We ran r2SCAN+rVV10 with HSE06 band edges on orthorhombic CrSBr(001)/hexagonal MoSe2(0001) and found that its band offset VBM(CrSBr) − VBM(MoSe2) is -1.31 eV and its band offset CBM(CrSBr) − CBM(MoSe2) is -0.978 eV.
When monoclinic BaBiO3(20-1)/trigonal PtS2(0001) is calculated with r2SCAN+rVV10 with HSE06 band edges, the band offset VBM(BaBiO3) − VBM(PtS2) is 0.607 eV and the band offset CBM(BaBiO3) − CBM(PtS2) is -0.00483 eV.
We ran r2SCAN+rVV10 with HSE06 band edges on cubic ZnTe(110)/orthorhombic BaCeO3(001) and found that its band offset VBM(ZnTe) − VBM(BaCeO3) is 2.25 eV and its band offset CBM(ZnTe) − CBM(BaCeO3) is 0.385 eV.
We ran r2SCAN+rVV10 with HSE06 band edges on cubic BaSe(100)/tetragonal Ga2AsP(100) [zincblende (110)] and found that its band offset VBM(BaSe) − VBM(Ga2AsP) is -0.858 eV and its band offset CBM(BaSe) − CBM(Ga2AsP) is 0.0494 eV.
When cubic InAs(110)/cubic GeTe(100), coincidence cell 3 is calculated with r2SCAN+rVV10 with HSE06 band edges, the band offset VBM(InAs) − VBM(GeTe) is -0.760 eV and the band offset CBM(InAs) − CBM(GeTe) is -0.751 eV.
When cubic ZrO2(111)/rhombohedral MoS2(0001) is calculated with r2SCAN+rVV10 with HSE06 band edges, the band offset VBM(ZrO2) − VBM(MoS2) is -1.99 eV and the band offset CBM(ZrO2) − CBM(MoS2) is 1.59 eV.
When rhombohedral KLaO2(10-14)/cubic AlP(110) is calculated with r2SCAN+rVV10 with HSE06 band edges, the band offset VBM(KLaO2) − VBM(AlP) is -1.69 eV and the band offset CBM(KLaO2) − CBM(AlP) is 1.18 eV.
When 1:2 ordered perovskite Ba3MgNb2O9(10-12)/cubic InP(100), coincidence cell 2 is calculated with r2SCAN+rVV10 with HSE06 band edges, the band offset VBM(Ba3MgNb2O9) − VBM(InP) is -3.05 eV and the band offset CBM(Ba3MgNb2O9) − CBM(InP) is -0.177 eV.